amorphous SiO<sub>2</sub> with 4.1 OH/nm², reaction O-[C3H9Si]* + RuCp2 → O-Ru(C5H5)* + [C3H9Si]C5H5 (RuCp2 = bis(cyclopentadienyl)ruthenium) at a full inhibitor layer of (dimethylamino)trimethylsilane (bound by SiMe3(NMe2) + H* → SiC3H9* + C2H7N; 2.8 per nm²), 1.45 nm² supercell, gas pressure 10 Pa by transition-state theory on optB88-vdW//r2SCAN+rVV10 (remark: not checked against measurements; a higher saddle may lie on the way; one patch of a glass that a learned potential made; the slab has a lower form; with estimated vibrations) -> base-10 logarithm of the unimolecular rate constant from the adsorbed state in s⁻¹ at 250 °C -25.9
amorphous HfO<sub>2</sub> with 6.7 OH/nm², reaction O-H* + HfI4 → O-HfI3* + HI at a full inhibitor layer of (dimethylamino)trimethylsilane (bound by SiMe3(NMe2) + H* → SiC3H9* + C2H7N; 2.5 per nm²), 1.19 nm² supercell, gas pressure 10 Pa by transition-state theory on ωB97M-V//r2SCAN+rVV10 (remark: not checked against measurements; one patch of a glass that a learned potential made; with estimated vibrations) -> base-10 logarithm of the unimolecular rate constant from the adsorbed state in s⁻¹ at 250 °C -1.0
amorphous Al2O3 with 7.2 OH per nm², carrying the product of Mo(cht)(CO)3 → Mo(cht)(CO)2* + CO, reaction Mo(cht)(CO)2* + H2 → Mo(cht)(CO)(H2)* + CO, 1.11 nm² cell, gas at 10 Pa by transition-state theory on rev-vdW-DF2//r2SCAN+rVV10 (remark: not checked against measurements; one patch of a glass that a learned potential made; the ligand could probably leave far faster unaided; the slab has a lower form) -> base-10 logarithm of the unimolecular rate constant from the adsorbed state in s⁻¹ at 250 °C -4.5
amorphous Ta<sub>2</sub>O<sub>5</sub> with 4.7 OH/nm², reaction Hf(NMe2)4 → HfC8H24N4(H2)* (in which the surface's O-H bond parts, with what it took from the surface in brackets; Hf(NMe2)4 = tetrakis(dimethylamido)hafnium) at a full inhibitor layer of trimethoxy(propyl)silane (bound by Si(nPr)(OMe)3 + H* → SiC5H13O2* + CH4O; 1.6 per nm²), 1.27 nm² supercell, gas pressure 10 Pa by transition-state theory on HSE06-D3(BJ)//r2SCAN+rVV10 (remark: not checked against measurements; from a constrained structure, not a true saddle; one patch of a glass that a learned potential made; the slab has a lower form; the top may be a constrained point on the way into the layer; with estimated vibrations) -> base-10 logarithm of the unimolecular rate constant from the adsorbed state in s⁻¹ at 250 °C -3.0